| Compound | System | Method | Remark | Result |
|---|---|---|---|---|
| gaseous SiBr3I | - | ωB97X-D3(BJ) | - | dipole moment 0.38 D |
| gaseous WH2F | name: fluorodihydridotungsten | ωB97M-V without VV10//ωB97X-D3(BJ) | - | dipole moment 1.23 D |
| gaseous AlCl2(OPh) | - | PBE0-D3(BJ) | - | dipole moment 0.98 D; HOMO energy -6.83 eV; computed HOMO-LUMO gap 5.58 eV; zero-point energy 259.2 kJ/mol; standard entropy at 298 K 431 J/(mol K); harmonic wavenumber of the strongest infrared band 1334 cm-1 |
| gaseous MoO(OSiH2OSiH2OSiH2OSiH2Cl)Cl3 | - | ωB97X-D3(BJ) | - | dipole moment 2.83 D |
| gaseous HfCl(NH2) | name: amidochlorohafnium | ωB97M-V without VV10//ωB97X-D3(BJ) | the spin-orbit correction may lower a closed shell slightly too much | dipole moment 2.82 D |
| isolated neutral Ca–Sc atom pair | lowest electronic state found, positive if the Sc end is positive | scalar-relativistic r²SCAN | - | dipole moment (0.5 Å apart) 0.25 D; dipole moment (0.6 Å apart) 0.04 D; dipole moment (0.7 Å apart) 0.32 D; dipole moment (0.8 Å apart) 0.35 D; dipole moment (0.9 Å apart) 0.27 D; dipole moment (1 Å apart) 0.13 D |
| an isolated pair of neutral P and Rb atoms | lowest electronic state found, positive if the Rb end is positive | scalar-relativistic r²SCAN | - | dipole moment (0.5 Å apart) 1.52 D; dipole moment (0.6 Å apart) 3.42 D; dipole moment (0.7 Å apart) 3.87 D; dipole moment (0.8 Å apart) 3.72 D; dipole moment (0.9 Å apart) 3.37 D; dipole moment (1 Å apart) 3.21 D |
| gaseous Si(NH2)(NMe2)2 | name: amidobis(dimethylamido)silicon | ωB97M-V without VV10//ωB97X-D3(BJ) | - | dipole moment 0.73 D |
| gaseous RuO3(NH2)(OH) | - | ωB97X-D3(BJ) | a species has a lower, rearranged form | dipole moment 2.05 D |
| gaseous Cu(hfac)(NMe3) | hfac: hexafluoroacetylacetonato | PBE0-D3(BJ) | - | dipole moment 6.96 D; HOMO energy -5.93 eV; computed HOMO-LUMO gap 3.99 eV; zero-point energy 500.0 kJ/mol; standard entropy at 298 K 601 J/(mol K); harmonic wavenumber of the strongest infrared band 1184 cm-1 |
| gaseous SnF4(PMe3) | name: tetrafluoro(trimethylphosphine)tin | ωB97M-V without VV10//ωB97X-D3(BJ) | - | dipole moment 9.20 D |
| gaseous HfHF3 | name: trifluorohydridohafnium | ωB97M-V without VV10//ωB97X-D3(BJ) | - | dipole moment 0.08 D |
| gaseous C2F5COF | name: pentafluoropropionyl fluoride | ωB97M-V without VV10//ωB97X-D3(BJ) | - | dipole moment 0.80 D; mean static electronic polarizability 6.75 Å³ |
| gaseous Zn(mmp)2 | mmp: 1-methoxy-2-methyl-2-propoxo | PBE0-D3(BJ) | - | dipole moment 2.54 D; HOMO energy -6.59 eV; computed HOMO-LUMO gap 6.29 eV; zero-point energy 834.6 kJ/mol; standard entropy at 298 K 585 J/(mol K); harmonic wavenumber of the strongest infrared band 1160 cm-1 |
| isolated neutral Al–La atom pair | lowest electronic state found, positive if the La end is positive | scalar-relativistic r²SCAN | - | dipole moment (0.25 Å apart) 0.07 D; dipole moment (0.3 Å apart) -1.00 D; dipole moment (0.35 Å apart) -4.22 D; dipole moment (0.4 Å apart) -3.51 D; dipole moment (0.45 Å apart) -2.72 D; dipole moment (0.5 Å apart) -2.10 D |
| gaseous Si(iPr)F2 | name: difluoro(isopropyl)silicon | ωB97M-V without VV10//ωB97X-D3(BJ) | - | dipole moment 2.38 D |